r²SCAN on HSE06 geometries predicts that a carbon-for-oxygen substitution adjacent to a tungsten-for-hafnium substitution in monoclinic HfO2 (charge +1, spin 1/2, on the O site with 4 Hf at a mean 2.20 Å, about C1 symmetry, nucleus: W with 6 O at 1.89 to 2.25 Å and 1 C at 1.91 Å, part of the defect, 1.91 Å from the atom with the most spin) (remark: this charge is never the stable one) has a ∫(ρ↑ − ρ↓) dV over the atom's Voronoi cell of -0.008 electrons.

HSE06 hybrid DFT predicts that a silicon-on-carbon antisite adjacent to a titanium-for-silicon substitution in 4H-SiC (#186) (4H polytype, charge -1, spin 1/2, on the quasi-cubic site of C and the quasi-cubic site of Si, about Cs symmetry, nucleus: Si with 4 C at 1.83 to 1.95 Å and 1 Ti at 2.64 Å, 2.64 Å from the atom with the most spin, mean of 2 alike) has a ∫(ρ↑ − ρ↓) dV over the atom's Voronoi cell of 0.030 electrons, an integrated s spin density inside the atomic PAW sphere of 0.001 electrons, a l = 1 component of the spin population in the atom's PAW sphere of -0.002 electrons and a d contribution to the site's PAW-sphere spin magnetisation of 0.012 electrons.

DD-PBE0 on HSE06 geometries gives gold at a substitutional site adjacent to indium at a substitutional site in diamond cubic Si (#227) (charge 0, spin 1, about C3v symmetry, nucleus: Si with 4 Si at 2.34 to 2.36 Å, 3.93 Å from the atom with the most spin, mean of 6 alike) (remark: the ground state is unsure) a ∫(ρ↑ − ρ↓) dV over the atom's Voronoi cell of 0.034 electrons.